First-principles data

one rhenium atom adsorbed on a graphene sheet by r2SCAN+rVV10 (remark: functionals disagree on its spin) → shortest adatom–C bond length at the global-minimum site 3.40 angstrom, adatom z coordinate at its ground-state site, with the clean surface's topmost atom at z = 0 3.24 angstrom, Bader charge in the ground-state adsorption site 0.03 e, magnitude of the adatom's Hirshfeld magnetic moment (spin only) at the lowest-energy site 4.94 μB
cubic diindium trioxide, Be<sub>In</sub>, Be displaced from the C2 In site on relaxation, q = +3, without phonon-carrier scattering, 1×10²⁰ defects/cm³ by r2SCAN + T-matrix and Boltzmann transport (remark: this method missed its lab check on dopants that give free carriers) → lattice thermal conductivity at 300 K with defect scattering from the mass difference only 12.8 W/(m K)
amorphous SiO2 with 4.1 OH per nm², Ti atom (in Br2Ti; bonded to 2 Br, and to 2 O of the surface) of the adsorbed product of the step O-H* + O-TiBr3* → (O)2TiBr2* + HBr (earlier: TiBr4 binds at O-H and loses Br as HBr), coverage 0.69 per nm² by r2SCAN ΔSCF on r2SCAN+rVV10 geometries (remark: not checked against measurements; one small patch, and a learned potential made the glass; the surface is metastable, as it has a lower form; the product may have lower forms; less sure for a transition metal in a compound) → titanium 2p3/2 core-electron binding energy shift (ΔCEBE) from Ti bonded to 4 Br in gaseous TiBr<sub>4</sub> -0.40 eV, initial-state Ti 2p3/2 chemical shift referenced to Ti bonded to 4 Br atoms in the free TiBr<sub>4</sub> molecule -0.18 eV, final-state contribution to the Ti 2p3/2 core-level shift relative to Ti bonded to 4 Br in gas-phase TiBr<sub>4</sub> -0.22 eV
Mn replacing Ti at the Ta-terminated WC-type TaN(0001)/C54 TiSi<sub>2</sub>(001) coincidence interface, one solute per 1.38 nm² of interface, 7:19 surface-cell match, rotation angle 4.2°, TaN under -1.2% and -1.8% in-plane strain, a shortest, c longest by RPBE (remark: the same calculation in r2SCAN missed its lab check; an idealized interface, with no sites tried inside the TaN; the conductor would break within itself first) → Rice-Wang change in cleavage work per impurity atom (negative when embrittling), impurity left on the TaN side of the cleaved interface 0.97 eV